Mg₂Sc₂AlGaO₈ (space group Pm), [100] axis strained uniaxially by +1.6% / LDA (remark: doubtful: the differences between the cells may be largely numerical noise or rounding) / electron effective mass: 0.46 electron masses
open-framework silicon (Si24) / spline MEAM (force field) / shear modulus (Hill average): 47.50 GPa / Young's modulus (Hill average): 124.5 GPa / energy relative to the diamond structure: 161.1 meV/atom / Poisson's ratio (Hill average): 0.310 / Vickers hardness (empirical estimate): 7.173 GPa / longitudinal speed of sound in a polycrystal: 8.815 km/s; vs lab value: Si (Fd-3m): shear modulus 66.7 GPa (298 K, Voigt-Reuss-Hill average), Young's modulus 162 GPa, longitudinal speed of sound 9.04 km/s; Si (diamond, Fd-3m): Poisson's ratio 0.22 (single crystal), Knoop hardness 1150 kgf/mm² (300 K)
ScBN₂ (space group Cm) / PBEsol (remark: doubtful: the gap is so narrow that the bands may be crossed or inverted) / theoretical band gap: 0.14 eV
Sc3SbSe3Te3 (space group Pm) / HSE03 / theoretical band gap: 1.20 eV
KCrSi3O8 (space group P-1) / PBE+U / largest spin moment on one atom: 2.920 μB
Cd₂PI (space group P3m1) / HSE06@PBE / theoretical smallest direct gap: 0.807 eV
NiCoC₂O₆ (space group R-3) / LDA / volume: 8.5 Å³ per atom
TaAl₂ (space group Cmmm) / PBEsol / bulk modulus: 145 GPa
zinc-blende lead sulphide / r2SCAN+rVV10 / density: 5.600 g/cm³ / mean distance to the nearest neighbour: 2.846 Å / lattice constant a: 6.572 Å / shortest distance from Pb to another atom: 2.846 Å; vs lab value: PbS (cubic, Fm-3m): density 7.6 g/cm³ (298 K)
ScCu₂InO₄ (space group C2/m), [001] axis strained uniaxially by -1.5% / PET-OMAD-S+D3(BJ) (machine-learned potential) / volume: 12.8 Å³ per atom
Mg₃CdO₄ (space group Pm-3m), at a pressure of 1.5 GPa / HSE06@PBE / theoretical band gap: 2.71 eV
indium sesquioxide (space group Pbcn), biaxial ε∥ = +1.5%, (001) plane / r2SCAN / energy relative to the unstrained cell: 4.826 meV/atom / mean in-plane stress, positive in tension: 4.378 GPa
β-nickel monoaluminide / r2SCAN (remark: without LO-TO splitting) / highest zone-center phonon: 311 cm⁻¹
alpha-titanium (space group P6₃/mmc) / AM05 / density of states within about 0.2 eV of the Fermi level: 1.057 states/eV per atom / mean Fermi velocity: 2.776 10⁵ m/s
Sn₄GeS₃Te₂ (space group Cm), ε = +4.5% along [010], all other strain components zero / PET-MAD-S 1.6 (machine-learned potential) (remark: doubtful: it relaxed to a cell whose proportions differ from the given one's by over 8%) / energy relative to the unstrained cell: 11.49 meV/atom / uniaxial stress, positive in tension: 2.858 GPa
Li₅Ni₂Fe₅O₁₂ (space group C2) / PBE+U / largest spin moment on one atom: 4.260 μB